Simulation summary

Q: What does LAK on r2SCAN geometries give for InAlP2 (P-4m2) with C on 12.5% of the Al sites (1.4×10²¹ cm⁻³) (ordered alloy, periodic array of neutral dopants, at the undoped r2SCAN lattice, site symmetry m, no spin-orbit coupling) (remark: not checked against measurements; another form is close in energy, and other methods may prefer it; the valence band edge is ill-defined)?
A: The calculated mean energy of the minority-spin C p level in the gap (above the valence band edge) is 1.69 eV, the calculated bottom of the minority-spin C p level in the gap (above the valence band edge) is 1.57 eV, the calculated top of the minority-spin C p level in the gap (above the valence band edge) is 1.75 eV, the filling of the minority-spin C p level in the gap is 0.0 % and the share on C of the minority-spin C p level in the gap is 34 %.